Calculated properties

PET-OMat-S (machine-learned potential) predicts that Ga₄N₂PAs (P3m1, trigonal) (P3m1 site ordering, fraction of unlike pairs = 20%) has a relative energy taking the P3m1 atomic ordering with 40% unlike-species pairs as zero of -19.11 meV atom⁻¹.
MACE-MPA-0 (machine-learned potential) predicts that Ta₂TiSiC₄ (P3m1, trigonal) (P3m1 site ordering, fraction of unlike pairs = 20%) has a relative energy taking the P3m1 atomic ordering with 40% unlike-species pairs as zero of 20.11 meV atom⁻¹.
MACE-MPA-0 (machine-learned potential) gives In4NP2Sb (P3m1) (P3m1 order with 20% unlike pairs) a relative energy taking the P3m1 atomic ordering with 40% unlike-species pairs as zero of 3.202 meV atom⁻¹.